Relaxed structures from a DFT study of Ni on Ta's site at the ⟨100⟩ edge dislocation in Ta (Im-3m)

They can include metastable forms and reference structures, such as a clean host or a free molecule. Learned potentials proposed many of the starting structures, and made any amorphous part.

The defect in the dipole's cell (NiTa407), relaxed in PBEsol with the first 198 atoms held:
408
Lattice="28.0768 0 0 0.112 27.8346 2.3206 0 0 9.2825" pbc="T T T"
Ta 1.74 1.215 2.318
Ta 12.309 1.242 2.318
Ta 5.327 1.472 2.318
Ta 8.729 1.502 2.318
Ta 17.715 3.101 2.318
Ta 21.093 3.052 2.319
Ta 24.468 3.122 2.318
Ta 14.313 3.249 2.318
Ta 27.883 3.274 2.318
Ta 3.347 3.497 2.319
Ta 10.697 3.538 2.317
Ta 7.019 3.828 2.317
Ta 16.106 5.436 2.319
Ta 19.435 5.353 2.319
Ta 22.764 5.365 2.319
Ta 26.097 5.458 2.318
Ta 1.37 5.593 2.318
Ta 12.763 5.572 2.317
Ta 4.778 5.749 2.321
Ta 9.258 5.774 2.313
Ta 17.836 7.697 2.318
Ta 21.106 7.659 2.319
Ta 24.381 7.711 2.319
Ta 14.589 7.81 2.318
Ta 27.636 7.831 2.318
Ta 2.739 8.019 2.319
Ta 11.427 8.005 2.315
Ta 5.71 8.284 2.317
Ta 8.484 8.375 2.315
Ta 0.963 10.323 2.319
Ta 13.211 10.316 2.317
Ta 4.005 10.595 2.318
Ta 10.188 10.617 2.316
Ta 7.082 10.804 2.316
Ta 5.515 13.109 2.318
Ta 8.672 13.114 2.316
Ta 3.933 15.4 2.317
Ta 10.266 15.406 2.318
Ta 7.101 15.495 2.317
Ta 5.497 17.825 2.317
Ta 8.721 17.83 2.318
Ta 7.118 20.176 2.318
Ta 5.461 22.47 2.318
Ta 8.789 22.482 2.318
Ta 3.756 24.713 2.319
Ta 10.51 24.734 2.319
Ta 7.131 24.783 2.318
Ta 1.984 26.882 2.318
Ta 12.273 26.921 2.318
Ta 5.442 27.041 2.318
Ta 8.841 27.06 2.318
Ta 14.161 1.058 4.639
Ta 28.016 1.079 4.639
Ta 3.553 1.359 4.638
Ta 10.469 1.425 4.638
Ta 7.043 1.525 4.638
Ta 19.401 3.06 4.639
Ta 22.783 3.075 4.639
Ta 16.023 3.164 4.639
Ta 26.164 3.188 4.639
Ta 1.551 3.376 4.639
Ta 12.562 3.352 4.638
Ta 5.207 3.688 4.639
Ta 8.789 3.801 4.638
Ta 21.1 5.344 4.639
Ta 17.769 5.387 4.64
Ta 24.431 5.407 4.639
Ta 14.436 5.5 4.639
Ta 27.765 5.52 4.638
Ta 11.097 5.629 4.637
Ta 3.053 5.663 4.64
Ta 6.778 5.936 4.645
Ta 16.206 7.748 4.639
Ta 19.47 7.666 4.639
Ta 22.744 7.674 4.64
Ta 26.014 7.767 4.639
Ta 1.161 7.909 4.639
Ta 12.992 7.902 4.637
Ta 4.266 8.111 4.638
Ta 9.918 8.076 4.635
Ta 7.119 8.6 4.637
Ta 2.487 10.444 4.639
Ta 11.692 10.442 4.636
Ta 5.509 10.768 4.638
Ta 8.679 10.779 4.637
Ta 3.943 13.016 4.638
Ta 10.246 13.026 4.637
Ta 7.096 13.143 4.637
Ta 5.514 15.464 4.637
Ta 8.687 15.472 4.638
Ta 7.109 17.841 4.638
Ta 5.48 20.161 4.638
Ta 8.754 20.169 4.639
Ta 7.124 22.491 4.639
Ta 5.441 24.76 4.639
Ta 8.823 24.775 4.639
Ta 3.726 26.98 4.638
Ta 10.546 27.007 4.639
Ta 7.143 27.07 4.639
Ta 1.74 1.215 6.959
Ta 12.309 1.242 6.959
Ta 5.327 1.472 6.959
Ta 8.729 1.501 6.959
Ta 17.715 3.101 6.96
Ta 21.093 3.052 6.96
Ta 24.468 3.122 6.959
Ta 14.313 3.249 6.96
Ta 27.883 3.274 6.959
Ta 3.347 3.497 6.96
Ta 10.697 3.538 6.958
Ta 7.019 3.828 6.959
Ta 16.106 5.436 6.96
Ta 19.435 5.353 6.96
Ta 22.764 5.365 6.96
Ta 26.097 5.458 6.959
Ta 1.37 5.593 6.959
Ta 12.763 5.572 6.958
Ta 4.778 5.749 6.962
Ta 9.258 5.774 6.954
Ta 17.836 7.697 6.96
Ta 21.106 7.659 6.961
Ta 24.381 7.711 6.96
Ta 14.589 7.81 6.959
Ta 27.636 7.831 6.959
Ta 2.739 8.019 6.96
Ta 11.427 8.005 6.956
Ta 5.71 8.284 6.958
Ta 8.484 8.375 6.956
Ta 0.963 10.323 6.96
Ta 13.211 10.316 6.958
Ta 4.005 10.595 6.959
Ta 10.188 10.617 6.957
Ta 7.082 10.804 6.958
Ta 5.515 13.109 6.959
Ta 8.672 13.114 6.957
Ta 3.933 15.4 6.958
Ta 10.266 15.406 6.959
Ta 7.101 15.495 6.958
Ta 5.497 17.825 6.958
Ta 8.721 17.83 6.959
Ta 7.118 20.176 6.959
Ta 5.461 22.47 6.96
Ta 8.789 22.482 6.959
Ta 3.756 24.713 6.96
Ta 10.51 24.734 6.96
Ta 7.131 24.783 6.959
Ta 1.984 26.882 6.959
Ta 12.273 26.921 6.959
Ta 5.442 27.041 6.959
Ta 8.841 27.06 6.96
Ta 14.162 1.058 9.28
Ta 28.016 1.079 9.28
Ta 3.553 1.359 9.279
Ta 10.469 1.425 9.279
Ta 7.043 1.525 9.279
Ta 19.401 3.06 9.28
Ta 22.783 3.075 9.28
Ta 16.023 3.164 9.28
Ta 26.164 3.188 9.28
Ta 1.551 3.376 9.28
Ta 12.562 3.352 9.279
Ta 5.206 3.688 9.28
Ta 8.789 3.801 9.279
Ta 21.1 5.343 9.28
Ta 17.769 5.387 9.281
Ta 24.431 5.407 9.279
Ta 14.436 5.5 9.28
Ta 27.765 5.52 9.279
Ta 11.097 5.629 9.277
Ta 3.053 5.663 9.281
Ta 6.778 5.936 9.285
Ta 16.206 7.748 9.28
Ta 19.47 7.666 9.28
Ta 22.744 7.674 9.281
Ta 26.014 7.767 9.28
Ta 1.161 7.909 9.28
Ta 12.992 7.902 9.277
Ta 4.266 8.111 9.279
Ta 9.918 8.076 9.276
Ta 7.119 8.6 9.277
Ta 2.487 10.444 9.28
Ta 11.692 10.442 9.277
Ta 5.509 10.768 9.279
Ta 8.679 10.779 9.277
Ta 3.943 13.016 9.279
Ta 10.246 13.026 9.278
Ta 7.096 13.143 9.278
Ta 5.514 15.464 9.278
Ta 8.687 15.472 9.279
Ta 7.109 17.841 9.278
Ta 5.48 20.161 9.279
Ta 8.754 20.169 9.28
Ta 7.125 22.491 9.279
Ta 5.441 24.76 9.28
Ta 8.823 24.775 9.28
Ta 3.726 26.98 9.279
Ta 10.546 27.007 9.279
Ta 7.143 27.07 9.279
Ta 19.784 19.453 2.207
Ta 22.457 19.551 2.236
Ta 19.385 0.777 2.318
Ta 22.784 0.792 2.319
Ta 15.948 0.915 2.319
Ta 26.237 0.949 2.319
Ta 19.505 10.008 2.318
Ta 22.727 10.012 2.319
Ta 16.317 10.118 2.318
Ta 25.921 10.129 2.32
Ta 21.125 12.348 2.321
Ta 17.959 12.433 2.321
Ta 24.292 12.441 2.322
Ta 14.853 12.641 2.319
Ta 27.403 12.648 2.32
Ta 2.403 12.885 2.319
Ta 11.788 12.893 2.318
Ta 19.551 14.733 2.311
Ta 22.713 14.741 2.311
Ta 16.442 14.948 2.319
Ta 25.817 14.961 2.321
Ta 0.812 15.203 2.32
Ta 13.378 15.205 2.319
Ta 21.144 17.025 2.318
Ta 18.062 17.231 2.31
Ta 24.19 17.261 2.31
Ta 15.027 17.523 2.318
Ta 27.241 17.522 2.317
Ta 2.296 17.71 2.32
Ta 11.912 17.721 2.32
Ta 16.829 19.827 2.314
Ta 25.445 19.825 2.313
Ta 0.575 20.005 2.32
Ta 13.65 20.025 2.319
Ta 3.84 20.123 2.32
Ta 10.392 20.139 2.319
Ta 23.398 22.063 2.272
Ta 26.84 22.235 2.318
Ta 15.483 22.255 2.311
Ta 2.122 22.375 2.321
Ta 12.127 22.398 2.318
Ta 21.196 24.004 2.301
Ta 17.546 24.281 2.314
Ta 24.854 24.32 2.301
Ta 0.333 24.559 2.321
Ta 13.926 24.582 2.317
Ta 19.494 26.333 2.319
Ta 22.894 26.353 2.311
Ta 15.923 26.585 2.317
Ta 26.473 26.61 2.314
Ta 19.013 22.025 2.366
Ta 17.676 0.829 4.64
Ta 21.084 0.764 4.642
Ta 24.497 0.852 4.643
Ta 17.904 10.049 4.639
Ta 21.115 9.998 4.641
Ta 24.329 10.061 4.641
Ta 14.752 10.21 4.638
Ta 27.493 10.221 4.64
Ta 19.538 12.369 4.64
Ta 22.711 12.376 4.642
Ta 16.4 12.526 4.639
Ta 25.854 12.536 4.64
Ta 0.864 12.766 4.639
Ta 13.318 12.763 4.638
Ta 21.13 14.698 4.641
Ta 17.989 14.822 4.642
Ta 24.272 14.837 4.64
Ta 14.92 15.084 4.639
Ta 27.345 15.087 4.64
Ta 2.362 15.313 4.638
Ta 11.833 15.319 4.639
Ta 19.56 17.081 4.641
Ta 22.694 17.097 4.641
Ta 16.557 17.399 4.642
Ta 25.705 17.408 4.64
Ta 0.709 17.626 4.639
Ta 13.491 17.633 4.639
Ta 3.889 17.781 4.637
Ta 10.326 17.791 4.639
Ta 21.078 19.305 4.642
Ta 18.34 19.742 4.643
Ta 23.897 19.736 4.64
Ta 15.256 19.932 4.641
Ta 27.027 19.932 4.639
Ta 2.198 20.068 4.639
Ta 12.029 20.087 4.639
Ta 21.48 21.937 4.63
Ta 17.142 22.192 4.641
Ta 25.137 22.165 4.638
Ta 0.442 22.311 4.64
Ta 13.803 22.33 4.639
Ta 3.788 22.426 4.639
Ta 10.461 22.447 4.638
Ta 19.44 24.055 4.639
Ta 23.031 24.15 4.64
Ta 26.643 24.448 4.639
Ta 15.682 24.474 4.639
Ta 2.054 24.645 4.639
Ta 12.208 24.667 4.639
Ta 21.188 26.317 4.639
Ta 17.751 26.414 4.639
Ta 24.667 26.47 4.64
Ta 0.197 26.749 4.639
Ta 14.069 26.769 4.639
Ta 19.02 22.023 6.918
Ta 19.381 0.776 6.96
Ta 22.788 0.791 6.96
Ta 15.948 0.913 6.96
Ta 26.233 0.946 6.96
Ta 19.505 10.008 6.962
Ta 22.727 10.012 6.963
Ta 16.317 10.118 6.959
Ta 25.921 10.129 6.96
Ta 21.124 12.348 6.961
Ta 17.959 12.433 6.959
Ta 24.292 12.441 6.96
Ta 14.853 12.642 6.958
Ta 27.402 12.648 6.958
Ta 2.403 12.885 6.958
Ta 11.787 12.892 6.957
Ta 19.551 14.733 6.972
Ta 22.713 14.741 6.969
Ta 16.442 14.948 6.962
Ta 25.817 14.962 6.959
Ta 0.813 15.203 6.959
Ta 13.379 15.204 6.958
Ta 21.144 17.024 6.965
Ta 18.061 17.23 6.973
Ta 24.19 17.262 6.97
Ta 15.027 17.523 6.963
Ta 27.241 17.522 6.962
Ta 2.296 17.71 6.956
Ta 11.913 17.721 6.958
Ta 22.454 19.55 7.048
Ta 16.83 19.827 6.97
Ta 25.445 19.826 6.965
Ta 0.575 20.005 6.959
Ta 13.649 20.025 6.961
Ta 3.84 20.123 6.957
Ta 10.392 20.139 6.959
Ta 23.395 22.062 7.002
Ta 26.84 22.235 6.96
Ta 15.483 22.255 6.969
Ta 2.122 22.376 6.958
Ta 12.127 22.398 6.959
Ta 21.197 24.005 6.977
Ta 17.548 24.279 6.965
Ta 24.853 24.319 6.976
Ta 0.333 24.559 6.957
Ta 13.926 24.582 6.96
Ta 19.495 26.333 6.96
Ta 22.894 26.353 6.968
Ta 15.923 26.585 6.961
Ta 26.473 26.61 6.965
Ta 19.781 19.451 7.081
Ta 17.677 0.829 9.28
Ta 21.084 0.763 9.278
Ta 24.497 0.853 9.278
Ta 17.902 10.047 9.28
Ta 21.116 9.996 9.282
Ta 24.332 10.058 9.282
Ta 14.75 10.209 9.28
Ta 27.494 10.219 9.281
Ta 19.537 12.367 9.282
Ta 22.713 12.374 9.282
Ta 16.395 12.523 9.28
Ta 25.859 12.531 9.281
Ta 0.869 12.763 9.28
Ta 13.313 12.759 9.279
Ta 21.132 14.697 9.282
Ta 17.981 14.814 9.282
Ta 24.284 14.823 9.281
Ta 14.91 15.08 9.28
Ta 27.353 15.085 9.281
Ta 2.363 15.312 9.28
Ta 11.831 15.318 9.28
Ta 19.576 17.08 9.283
Ta 22.697 17.09 9.281
Ta 16.545 17.386 9.283
Ta 25.716 17.398 9.281
Ta 0.723 17.625 9.28
Ta 13.477 17.63 9.281
Ta 3.89 17.78 9.278
Ta 10.324 17.792 9.28
Ni 21.145 19.063 9.285
Ta 18.343 19.711 9.285
Ta 23.921 19.716 9.28
Ta 15.242 19.934 9.282
Ta 27.057 19.924 9.28
Ta 2.206 20.068 9.28
Ta 12.026 20.089 9.28
Ta 21.165 21.68 9.282
Ta 17.194 22.172 9.281
Ta 25.179 22.156 9.279
Ta 0.457 22.312 9.281
Ta 13.802 22.335 9.28
Ta 3.79 22.427 9.281
Ta 10.46 22.449 9.279
Ta 19.441 24.025 9.28
Ta 22.926 24.057 9.28
Ta 15.697 24.46 9.28
Ta 26.678 24.456 9.28
Ta 2.058 24.646 9.281
Ta 12.208 24.669 9.28
Ta 21.186 26.294 9.281
Ta 17.754 26.413 9.281
Ta 24.648 26.442 9.281
Ta 0.208 26.755 9.28
Ta 14.071 26.769 9.28

The defect in the dipole's cell (NiTa407), relaxed in PBEsol with the first 198 atoms held:
408
Lattice="28.0768 0 0 0.112 27.8346 2.3206 0 0 9.2825" pbc="T T T"
Ta 26.24 0.953 2.319
Ta 1.74 1.215 2.318
Ta 12.309 1.242 2.318
Ta 5.327 1.472 2.318
Ta 8.729 1.502 2.318
Ta 17.715 3.101 2.318
Ta 21.093 3.052 2.319
Ta 24.468 3.122 2.318
Ta 14.313 3.249 2.318
Ta 27.883 3.274 2.318
Ta 3.347 3.497 2.319
Ta 10.697 3.538 2.317
Ta 7.019 3.828 2.317
Ta 16.106 5.436 2.319
Ta 19.435 5.353 2.319
Ta 22.764 5.365 2.319
Ta 26.097 5.458 2.318
Ta 1.37 5.593 2.318
Ta 12.763 5.572 2.317
Ta 4.778 5.749 2.321
Ta 9.258 5.774 2.313
Ta 17.836 7.697 2.318
Ta 21.106 7.659 2.319
Ta 24.381 7.711 2.319
Ta 14.589 7.81 2.318
Ta 27.636 7.831 2.318
Ta 2.739 8.019 2.319
Ta 11.427 8.005 2.315
Ta 5.71 8.284 2.317
Ta 8.484 8.375 2.315
Ta 0.963 10.323 2.319
Ta 4.005 10.595 2.318
Ta 10.188 10.617 2.316
Ta 7.082 10.804 2.316
Ta 2.404 12.882 2.318
Ta 5.515 13.109 2.318
Ta 8.672 13.114 2.316
Ta 3.933 15.4 2.317
Ta 7.101 15.495 2.317
Ta 5.497 17.825 2.317
Ta 3.844 20.124 2.318
Ta 7.118 20.176 2.318
Ta 5.461 22.47 2.318
Ta 3.756 24.713 2.319
Ta 7.131 24.783 2.318
Ta 1.984 26.882 2.318
Ta 5.442 27.041 2.318
Ta 8.841 27.06 2.318
Ta 28.016 1.079 4.639
Ta 3.553 1.359 4.638
Ta 10.469 1.425 4.638
Ta 7.043 1.525 4.638
Ta 19.401 3.06 4.639
Ta 22.783 3.075 4.639
Ta 16.023 3.164 4.639
Ta 26.164 3.188 4.639
Ta 1.551 3.376 4.639
Ta 12.562 3.352 4.638
Ta 5.207 3.688 4.639
Ta 8.789 3.801 4.638
Ta 21.1 5.344 4.639
Ta 17.769 5.387 4.64
Ta 24.431 5.407 4.639
Ta 14.436 5.5 4.639
Ta 27.765 5.52 4.638
Ta 11.097 5.629 4.637
Ta 3.053 5.663 4.64
Ta 6.778 5.936 4.645
Ta 16.206 7.748 4.639
Ta 19.47 7.666 4.639
Ta 22.744 7.674 4.64
Ta 26.014 7.767 4.639
Ta 1.161 7.909 4.639
Ta 12.992 7.902 4.637
Ta 4.266 8.111 4.638
Ta 9.918 8.076 4.635
Ta 7.119 8.6 4.637
Ta 27.495 10.216 4.64
Ta 2.487 10.444 4.639
Ta 11.692 10.442 4.636
Ta 5.509 10.768 4.638
Ta 8.679 10.779 4.637
Ta 3.943 13.016 4.638
Ta 7.096 13.143 4.637
Ta 2.367 15.309 4.639
Ta 5.514 15.464 4.637
Ta 8.687 15.472 4.638
Ta 3.894 17.779 4.637
Ta 7.109 17.841 4.638
Ta 5.48 20.161 4.638
Ta 3.793 22.427 4.64
Ta 7.124 22.491 4.639
Ta 2.06 24.647 4.64
Ta 5.441 24.76 4.639
Ta 8.823 24.775 4.639
Ta 0.208 26.756 4.639
Ta 3.726 26.98 4.638
Ta 10.546 27.007 4.639
Ta 7.143 27.07 4.639
Ta 26.24 0.953 6.96
Ta 1.74 1.215 6.959
Ta 12.309 1.242 6.959
Ta 5.327 1.472 6.959
Ta 8.729 1.501 6.959
Ta 17.715 3.101 6.96
Ta 21.093 3.052 6.96
Ta 24.468 3.122 6.959
Ta 14.313 3.249 6.96
Ta 27.883 3.274 6.959
Ta 3.347 3.497 6.96
Ta 10.697 3.538 6.958
Ta 7.019 3.828 6.959
Ta 16.106 5.436 6.96
Ta 19.435 5.353 6.96
Ta 22.764 5.365 6.96
Ta 26.097 5.458 6.959
Ta 1.37 5.593 6.959
Ta 12.763 5.572 6.958
Ta 4.778 5.749 6.962
Ta 9.258 5.774 6.954
Ta 17.836 7.697 6.96
Ta 21.106 7.659 6.961
Ta 24.381 7.711 6.96
Ta 14.589 7.81 6.959
Ta 27.636 7.831 6.959
Ta 2.739 8.019 6.96
Ta 11.427 8.005 6.956
Ta 5.71 8.284 6.958
Ta 8.484 8.375 6.956
Ta 0.963 10.323 6.96
Ta 4.005 10.595 6.959
Ta 10.188 10.617 6.957
Ta 7.082 10.804 6.958
Ta 2.404 12.882 6.959
Ta 5.515 13.109 6.959
Ta 8.672 13.114 6.957
Ta 3.933 15.4 6.958
Ta 7.101 15.495 6.958
Ta 5.497 17.825 6.958
Ta 3.844 20.124 6.959
Ta 7.118 20.176 6.959
Ta 5.461 22.47 6.96
Ta 3.756 24.713 6.96
Ta 7.131 24.783 6.959
Ta 1.984 26.882 6.959
Ta 5.442 27.041 6.959
Ta 8.841 27.06 6.96
Ta 28.016 1.079 9.28
Ta 3.553 1.359 9.279
Ta 10.469 1.425 9.279
Ta 7.043 1.525 9.279
Ta 19.401 3.06 9.28
Ta 22.783 3.075 9.28
Ta 16.023 3.164 9.28
Ta 26.164 3.188 9.28
Ta 1.551 3.376 9.28
Ta 12.562 3.352 9.279
Ta 5.206 3.688 9.28
Ta 8.789 3.801 9.279
Ta 21.1 5.343 9.28
Ta 17.769 5.387 9.281
Ta 24.431 5.407 9.279
Ta 14.436 5.5 9.28
Ta 27.765 5.52 9.279
Ta 11.097 5.629 9.277
Ta 3.053 5.663 9.281
Ta 6.778 5.936 9.285
Ta 16.206 7.748 9.28
Ta 19.47 7.666 9.28
Ta 22.744 7.674 9.281
Ta 26.014 7.767 9.28
Ta 1.161 7.909 9.28
Ta 12.992 7.902 9.277
Ta 4.266 8.111 9.279
Ta 9.918 8.076 9.276
Ta 7.119 8.6 9.277
Ta 27.495 10.216 9.28
Ta 2.487 10.444 9.28
Ta 11.692 10.442 9.277
Ta 5.509 10.768 9.279
Ta 8.679 10.779 9.277
Ta 3.943 13.016 9.279
Ta 7.096 13.143 9.278
Ta 2.367 15.309 9.279
Ta 5.514 15.464 9.278
Ta 8.687 15.472 9.279
Ta 3.894 17.779 9.278
Ta 7.109 17.841 9.278
Ta 5.48 20.161 9.279
Ta 3.793 22.427 9.28
Ta 7.125 22.491 9.279
Ta 2.06 24.647 9.28
Ta 5.441 24.76 9.28
Ta 8.823 24.775 9.28
Ta 0.208 26.756 9.28
Ta 3.726 26.98 9.279
Ta 10.546 27.007 9.279
Ta 7.143 27.07 9.279
Ta 19.377 0.77 2.314
Ta 22.781 0.798 2.319
Ta 15.955 0.905 2.313
Ta 19.506 10.006 2.319
Ta 22.73 10.015 2.32
Ta 16.316 10.113 2.317
Ta 25.922 10.133 2.32
Ta 13.209 10.315 2.317
Ta 21.126 12.347 2.32
Ta 17.957 12.42 2.319
Ta 24.291 12.449 2.32
Ta 14.843 12.628 2.317
Ta 27.401 12.649 2.319
Ta 11.781 12.892 2.317
Ta 19.548 14.713 2.319
Ta 22.706 14.751 2.319
Ta 16.415 14.913 2.319
Ta 25.806 14.972 2.319
Ta 0.813 15.199 2.318
Ta 13.367 15.204 2.318
Ta 10.264 15.41 2.317
Ta 21.117 17.041 2.319
Ta 18.002 17.165 2.32
Ta 24.175 17.279 2.319
Ta 15.012 17.521 2.32
Ta 27.242 17.516 2.318
Ta 2.297 17.708 2.317
Ta 11.905 17.726 2.319
Ta 8.722 17.833 2.318
Ni 19.559 19.089 2.32
Ta 22.378 19.604 2.319
Ta 16.825 19.848 2.322
Ta 25.46 19.828 2.319
Ta 0.579 19.999 2.319
Ta 13.632 20.019 2.319
Ta 10.388 20.143 2.318
Ta 19.72 21.659 2.32
Ta 23.376 22.082 2.318
Ta 26.846 22.238 2.319
Ta 15.422 22.266 2.32
Ta 2.126 22.373 2.319
Ta 12.12 22.397 2.318
Ta 8.793 22.484 2.317
Ta 21.245 24.021 2.319
Ta 17.752 24.074 2.318
Ta 24.87 24.327 2.318
Ta 0.34 24.558 2.319
Ta 13.896 24.594 2.318
Ta 10.514 24.735 2.318
Ta 19.485 26.304 2.319
Ta 22.906 26.372 2.319
Ta 15.995 26.499 2.319
Ta 26.488 26.622 2.319
Ta 12.272 26.925 2.317
Ta 20.986 19.325 4.521
Ta 17.676 0.825 4.639
Ta 21.075 0.766 4.639
Ta 24.497 0.861 4.64
Ta 14.173 1.046 4.639
Ta 17.904 10.044 4.637
Ta 21.118 9.997 4.639
Ta 24.331 10.063 4.641
Ta 14.749 10.205 4.638
Ta 19.539 12.364 4.642
Ta 22.712 12.385 4.642
Ta 16.392 12.513 4.64
Ta 25.853 12.541 4.641
Ta 0.863 12.765 4.64
Ta 13.311 12.759 4.64
Ta 10.244 13.028 4.638
Ta 21.13 14.708 4.633
Ta 17.973 14.802 4.635
Ta 24.265 14.847 4.639
Ta 14.899 15.075 4.643
Ta 27.343 15.086 4.64
Ta 11.827 15.321 4.639
Ta 19.532 17.044 4.644
Ta 22.663 17.122 4.634
Ta 16.535 17.389 4.636
Ta 25.701 17.406 4.632
Ta 0.715 17.62 4.639
Ta 13.479 17.637 4.636
Ta 10.325 17.795 4.641
Ta 18.314 19.707 4.577
Ta 23.896 19.725 4.622
Ta 15.262 19.938 4.629
Ta 27.042 19.924 4.637
Ta 2.207 20.064 4.639
Ta 12.028 20.096 4.639
Ta 8.756 20.171 4.64
Ta 17.21 22.168 4.567
Ta 25.161 22.161 4.631
Ta 0.456 22.307 4.638
Ta 13.804 22.331 4.644
Ta 10.459 22.453 4.641
Ta 19.469 24.008 4.62
Ta 23.058 24.182 4.639
Ta 15.723 24.443 4.614
Ta 26.673 24.455 4.636
Ta 12.213 24.671 4.643
Ta 21.175 26.314 4.647
Ta 17.768 26.384 4.625
Ta 24.687 26.489 4.64
Ta 14.096 26.756 4.631
Ta 21.532 21.913 4.779
Ta 19.377 0.771 6.964
Ta 22.782 0.798 6.961
Ta 15.954 0.906 6.966
Ta 19.507 10.009 6.96
Ta 22.727 10.017 6.962
Ta 16.318 10.117 6.958
Ta 25.919 10.133 6.961
Ta 13.21 10.316 6.958
Ta 17.959 12.427 6.96
Ta 21.125 12.351 6.961
Ta 24.288 12.451 6.962
Ta 14.851 12.637 6.959
Ta 27.398 12.65 6.96
Ta 11.784 12.893 6.958
Ta 19.553 14.724 6.962
Ta 22.699 14.757 6.96
Ta 16.435 14.94 6.96
Ta 25.802 14.969 6.961
Ta 0.81 15.201 6.96
Ta 13.373 15.203 6.959
Ta 10.267 15.411 6.959
Ta 21.127 17.067 6.961
Ta 18.032 17.218 6.96
Ta 24.177 17.271 6.96
Ta 15.02 17.523 6.961
Ta 27.23 17.52 6.961
Ta 2.294 17.708 6.958
Ta 11.919 17.726 6.96
Ta 8.724 17.833 6.959
Ta 19.725 19.466 6.962
Ta 22.451 19.583 6.961
Ta 16.82 19.841 6.962
Ta 25.456 19.822 6.96
Ta 0.577 19.998 6.96
Ta 13.666 20.032 6.961
Ta 10.401 20.142 6.959
Ta 18.977 22.053 6.963
Ta 23.506 22.083 6.959
Ta 26.854 22.233 6.96
Ta 15.497 22.263 6.96
Ta 2.123 22.371 6.96
Ta 12.142 22.4 6.959
Ta 8.796 22.483 6.958
Ta 21.204 24.041 6.96
Ta 17.534 24.266 6.96
Ta 24.911 24.353 6.96
Ta 0.343 24.557 6.959
Ta 13.956 24.577 6.959
Ta 10.522 24.735 6.959
Ta 19.471 26.336 6.959
Ta 22.91 26.373 6.96
Ta 15.942 26.571 6.96
Ta 26.497 26.626 6.96
Ta 12.294 26.915 6.958
Ta 21.533 21.912 9.141
Ta 17.668 0.819 9.281
Ta 21.081 0.763 9.281
Ta 24.498 0.859 9.281
Ta 14.185 1.033 9.28
Ta 17.904 10.045 9.28
Ta 21.117 9.997 9.283
Ta 24.331 10.063 9.282
Ta 14.749 10.205 9.279
Ta 19.539 12.365 9.279
Ta 22.712 12.385 9.282
Ta 16.392 12.514 9.278
Ta 25.853 12.54 9.28
Ta 0.863 12.765 9.28
Ta 13.311 12.76 9.277
Ta 10.244 13.028 9.277
Ta 21.131 14.708 9.289
Ta 17.972 14.802 9.287
Ta 24.265 14.847 9.282
Ta 14.899 15.074 9.276
Ta 27.343 15.087 9.281
Ta 11.828 15.321 9.279
Ta 19.532 17.044 9.278
Ta 22.663 17.123 9.286
Ta 16.535 17.39 9.287
Ta 25.7 17.406 9.288
Ta 0.716 17.621 9.28
Ta 13.479 17.637 9.283
Ta 10.324 17.794 9.278
Ta 18.313 19.71 9.347
Ta 23.897 19.726 9.298
Ta 15.263 19.937 9.293
Ta 27.042 19.924 9.283
Ta 2.207 20.064 9.28
Ta 12.026 20.096 9.28
Ta 8.756 20.171 9.277
Ta 25.161 22.161 9.289
Ta 0.457 22.308 9.283
Ta 13.804 22.332 9.275
Ta 10.459 22.453 9.276
Ta 19.469 24.008 9.299
Ta 23.057 24.182 9.281
Ta 15.722 24.445 9.306
Ta 26.674 24.455 9.283
Ta 12.214 24.671 9.275
Ta 21.175 26.315 9.272
Ta 17.768 26.384 9.295
Ta 24.688 26.489 9.281
Ta 14.096 26.757 9.287
Ta 20.986 19.325 9.401
Ta 17.208 22.169 9.356
